Al/Mo co-doped tetragonal ZrO2 (P42/nmc) with 12.5% Al and 6.25% Mo on the cation sites, σ = 0, single SQS configuration, Zr26Al4Mo2O64 / r2SCAN+rVV10 (remark: the tetragonal cell is distorted, and is tetragonal only on average) / density 5.771 g/cm³ / effective polar-mode frequency 272 cm^-1
TaN in P-6m2, randomly placed N vacancies, 11.8 per 100 lattice sites, or 24% of the N sites / DFT (PBEsol) / density 15.1 g/cm³ / (V − V_perfect)/V_perfect at equal number of lattice sites (uncertainty ≥ 0.5 pp) -0.9 %
polar orthorhombic (Pca21) HfO2 with Sc on 6.25% of the cation sites and compensating vacancies on 1.56% of the O sites, (111) film at -1% biaxial strain, one quasi-random Hf30Sc2O63 cell / r2SCAN+rVV10 / density 10.220 g/cm³ / effective polar-mode frequency 319 cm^-1
solid Ti(C7H10FSi)Cl3 (C7H10FSi has SMILES C[Si](C)(F)[c-]1cccc1), molecular solid, space group: P-1, formula units per primitive cell: 4 / rev-vdW-DF2 / density 1.699 g/cm³
solid Ti(C10H21N3)(C5H5)2 (C10H21N3 has SMILES CC(C)N=C([N-]C(C)C)[N-]C(C)C), molecular solid, space group: P21/c, formula units per primitive cell: 4 / rev-vdW-DF2 (remark: the crystal's bond lengths may be wrong, to judge by measurements) / density 1.252 g/cm³ / cell edge length parallel to the unique axis 8.448 Å
tetragonal P42/nmc Hf0.5Zr0.5O2 with Pb substituting 9.38% of the cation sites and charge-compensating vacancies on 4.69% of the O sites, σ = 0, single SQS configuration, Zr15Hf14Pb3O61 / r2SCAN+rVV10 (remark: the tetragonal cell is distorted, and is tetragonal only on average) / density 8.297 g/cm³ / effective polar-mode frequency 265 cm^-1
tetragonal (P42/nmc) Hf0.5Zr0.5O2 with Ba on 3.12% of the cation sites and compensating vacancies on 1.56% of the O sites, clamped to the polar phase's (001) plane at +2% biaxial strain, in its own lowest orientation, one quasi-random Zr16Hf15BaO63 cell / r2SCAN+rVV10 (remark: the tetragonal cell is distorted, and is tetragonal only on average) / density 7.802 g/cm³ / effective polar-mode frequency 230 cm^-1
solid Al(C9H11F6N2O)(Me)2 (C9H11F6N2O has SMILES CN(C)CCN=C(C=C([O-])C(F)(F)F)C(F)(F)F), molecular lattice, sp. gr. P21/c, primitive-cell Z = 4, hypothetical packing borrowed from the In congener, ordered version of a disordered structure / rev-vdW-DF2 / density 1.504 g/cm³ / cell edge length parallel to the unique axis 10.440 Å / lowest optic mode frequency at the Brillouin-zone centre 6 cm^-1